First-principles data

orthorhombic Ga4Pd11Mg9 [Cmmm] by r²SCAN -> plasma frequency 4.70 eV, rms Fermi velocity 6.64 ×10⁵ m/s, resistivity times mean free path 17.0 ×10⁻¹⁶ Ω m², lowest plasma frequency 4.45 eV, highest plasma frequency 4.83 eV, resistivity times mean free path along best axis 15.9 ×10⁻¹⁶ Ω m²
hexagonal PtYbP [P-6m2] by r²SCAN -> plasma frequency 2.77 eV, rms Fermi velocity 1.85 ×10⁵ m/s, resistivity times mean free path 16.9 ×10⁻¹⁶ Ω m², lowest plasma frequency 1.45 eV, highest plasma frequency 3.24 eV, resistivity times mean free path along best axis 13.5 ×10⁻¹⁶ Ω m²
HfNbSnB [P-3m1] by r²SCAN -> plasma frequency 3.46 eV, rms Fermi velocity 4.17 ×10⁵ m/s, resistivity times mean free path 20.9 ×10⁻¹⁶ Ω m², lowest plasma frequency 3.30 eV, highest plasma frequency 3.54 eV, resistivity times mean free path along best axis 19.2 ×10⁻¹⁶ Ω m²
Ag2TeO4 [Pbam] by r²SCAN -> plasma frequency 0.47 eV, rms Fermi velocity 1.96 ×10⁵ m/s, resistivity times mean free path 653 ×10⁻¹⁶ Ω m², lowest plasma frequency 0.42 eV, highest plasma frequency 0.51 eV, resistivity times mean free path along best axis 536 ×10⁻¹⁶ Ω m²